Computed values

amorphous In-Ga oxide (In:Ga = 3:1), O atom (bonded to 2 In and 1 Ga; 3.74 Å from the defect) at an O vacancy holding one H (charge -1; as H on metal; the missing O was bonded to 3 In and 1 Ga; nearest metals In at 1.9 Å, In at 2.0 Å, Ga at 2.1 Å, In at 2.7 Å and Ga at 3.7 Å)
functional: r²SCAN
remark: such values missed their lab check; a learned potential made the glass; it may ionize in a larger cell; metals trap two of the electrons, and in HSE06 such forms are almost never as stable as charge +1; the sign means little, as η is near 1
¹⁷O quadrupolar coupling constant C_Q: -3.44 MHz
electric-field-gradient (EFG) asymmetry η: 0.99

bare Rh(111) surface, C atom (in CH2; bonded to 2 H, and to 3 Rh of the surface) of the adsorbed product of the step Me* → CH2* + H* (earlier: Me is adsorbed alone), coverage 1.01 per nm²
functional: PBEsol ΔSCF on r2SCAN+rVV10 geometries
remark: not checked against measurements; the product may have lower forms
XPS chemical shift of C 1s vs. C bonded to 4 H in CH4(g) (adsorbate-free surface work function added): -1.72 eV

gas-phase dissociative electron attachment e⁻ + CrO2H(NMe2) → CrO2H⁻ + NMe2
functional: ωB97M-V//ωB97X-D3(BJ)
remark: not checked against measurements; unsure, as CCSD(T) disagrees; the double hybrid and the other functionals disagree
0 K thermochemical limit for the reaction: -0.12 eV

zinc-blende GaAs (F-43m), iridium incorporated on the gallium sublattice, neutral
functional: GGA-PBEsol
remark: rough, as its electronic state depends on the k-points; the force constants are rough; sensitive to a small gap between the defect's levels
force constant k of the Ir–As stretch (4 nearest As atoms): 9.8 eV/Å²

bare TiN (100) substrate, N atom (in C2H6N; bonded to 2 C, and to Ti of the surface) of the adsorbed product of the step Sn(NMe2)4 → Sn(NMe2)3* + NMe2*, coverage 0.86 per nm²
functional: r2SCAN on r2SCAN+rVV10 geometries
remark: the product may have lower forms
ground-state Bader charge of N: -1.24 e

amorphous In-Ga oxide (In:Ga = 1:2), O atom (neighbours Ga at 1.85 Å (which has 4 O), Ga at 1.87 Å (4 O), Ga at 1.91 Å (4 O); 2.35 Å from the defect) at an O vacancy (charge +2; the missing O was bonded to 4 Ga; nearest metals Ga at 2.1 Å, Ga at 2.1 Å, Ga at 2.1 Å, Ga at 2.2 Å and Ga at 3.3 Å), 1 eV broadening, energy scale calibrated to ZnO's measured peak
functional: LAK with a full core hole on r2SCAN geometries
remark: not checked against measurements; a learned potential made the glass
maximum cross-section σ_max of the 1st of 4 O K-edge absorption peaks: 1.00 Mb
maximum cross-section σ_max of O K-edge absorption peak 2 of 4: 0.91 Mb
σ_abs at the 3rd of 4 O K-edge peaks: 0.79 Mb
oxygen K-edge X-ray absorption cross section at peak 4 of 4: 0.53 Mb

monoclinic ZrO2 (P21/c), nickel incorporated on the zirconium sublattice, charge -1, spin 1/2, about C1 symmetry, nucleus: Zr with 7 O at 2.05 to 2.30 Å, 3.8 Å from the atom with the most spin
functional: HSE
remark: hardly checked against measurements for such a metal; the isotropic part is numerically unsure by about 3 MHz; the isotropic part lacks core polarization
A(⁹¹Zr) principal value (smallest in magnitude): 4.59 MHz
A(⁹¹Zr) principal value (middle in magnitude): 4.63 MHz
⁹¹Zr hyperfine interaction tensor eigenvalue of greatest magnitude: 7.63 MHz

H/Si(111) (1 ML, on-top sites), ordered monolayer of the alkene C9H10 (Si-H* + R-CH=CH2 → Si-CH2CH2R*, R = benzyl)
functional: BEEF-vdW on rev-vdW-DF2 geometries
remark: this kind of calculation missed its lab check
coverage Γ of lowest E per molecule (tested at 3.13, 3.91 and 5.21): 3.13 molecules/nm²

monoclinic HfO2 (P21/c), tantalum–nitrogen complex (Ta_Hf–N_O), in its lowest form at each charge
functional: r²SCAN
remark: not checked against measurements
defect relaxation volume in charge state -1 at E_F = E_VBM: 1.2 Å^3
relaxation volume for q = -1, E_F at the CBM: 0.4 Å^3

dissociation of adsorbed CH3CHO into CH3CO* and H* on Al-terminated NiAl(100)
functional: harmonic transition-state theory on optB88-vdW//rev-vdW-DF2
remark: the same calculation in rev-vdW-DF2 missed its lab check on barriers
log10 k_fwd (s⁻¹) at 200 °C: 7.9
log10 k_fwd (s⁻¹) at 300 °C: 8.9
log10 k_fwd (s⁻¹) at 400 °C: 9.6
log₁₀(k_−1/s⁻¹), reverse step, per site with θ = 1 for each reacting adsorbate, T = 300 °C: 4.5
log10 γ at 300 °C, γ = reaction probability per gas-surface collision: 0.0

the reaction Mo(PhMe)2* → Mo(PhMe)* + PhMe* on Mo(110) precovered with 9.1 NH per nm², 1.75 nm² cell
functional: optB88-vdW//rev-vdW-DF2
remark: the same calculation in rev-vdW-DF2 missed its lab check on clean surfaces' barriers; the layer has a lower arrangement that the search missed; the path may rise further; any barrier to entering the layer is left out; only an estimate, as no saddle converged
transition-state energy relative to the gas-phase reactant: -0.14 eV

α-quartz SiO2, sulfur–germanium complex (S_O–Ge_Si), charge -1, spin 1/2, about C1 symmetry, nucleus: O with 2 Si at 1.61 Å, 3.42 Å from the atom with the most spin
functional: HSE
remark: a lower, rearranged state exists
¹⁷O Fermi contact term: -8.09 MHz
anisotropic part b of the ¹⁷O hyperfine interaction (A∥ = a_iso + 2b): -0.84 MHz
¹⁷O nuclear quadrupole coupling e²Qq/h: -5.49 MHz
EFG asymmetry (V_xx − V_yy)/V_zz: 0.19
Voronoi spin population of the atom: 0.017 electrons
s-projected spin magnetization within the atom's PAW sphere: 0.001 electrons

non-polar orthorhombic (Pbcn) Hf0.5Zr0.5O2 with Ti on 12.5% of the cation sites, clamped to the polar phase's (001) plane at 0% biaxial strain, in its own lowest orientation, one quasi-random Hf14Zr14Ti4O64 cell
functional: HSE06 on r2SCAN+rVV10 geometries
remark: not checked against measurements
offset of the highest occupied level from that of the polar Pca2_1 film, aligned at the anions: -0.31 eV
anion-aligned conduction band edge, with the polar Pca21 film's conduction band edge as zero: 0.01 eV

amorphous Ga2O3, Ga atom (bonded to 4 O; to 5 O without the defect; 2.18 Å from the defect) at an O vacancy holding one H (charge +1; as H on metal; the missing O was bonded to 3 Ga; nearest metals Ga at 1.9 Å, Ga at 1.9 Å, Ga at 2.2 Å, Ga at 3.2 Å and Ga at 3.4 Å)
functional: r²SCAN
remark: not checked against measurements; a learned potential made the glass; without the cell's charged background, about 0.2 eV higher per unit of positive charge; with the core hole its sign may differ
Ga 1s binding energy shift in the initial-state approximation, relative to the Ga mean in the pristine film: 0.80 eV
Ga 1s binding energy shift without final-state effects, relative to the same atom in the absence of the defect: 0.68 eV

Ni substituting for Ru at the coincidence interface of RuAl(110) with Si-terminated 3C-SiC(111), one solute atom per 1.64 nm², matched at 13:20 surface cells, rotated by 16.1°, SiC strained by 0.8% and -1.3%
functional: GGA-PBEsol
remark: not checked against measurements; an idealized interface, with no sites tried inside the SiC
segregation energy at the most stable site, relative to a substitutional site in bulk RuAl (negative = favorable segregation): -0.24 eV

reaction Ir(MeCp)(chd)* → Ir(cyclo[CH2CHCHCHCHCH])(MeCp)* + H* on Ir(211) precovered with 5.5 H per nm², 1.82 nm² cell, chd: 1,3-cyclohexadiene
functional: harmonic transition-state theory on rev-vdW-DF2
remark: this method missed its lab check on clean surfaces' barriers; may be too fast, as any rise to the separated fragments isn't counted
log10 of the reactive uptake coefficient at 300 °C, excluding site blocking by the layer: 0.0